Computed values

r²SCAN predicts that RbGd(SO4)2·H2O [P21/c] has a mean net atomic charge of Rb from Bader analysis of 0.91 e, a mean net atomic charge of Gd from Bader analysis of 2.33 e, a mean net atomic charge of H from Bader analysis of 0.64 e, a mean net atomic charge of S from Bader analysis of 4.09 e and a mean net atomic charge of O from Bader analysis of -1.41 e.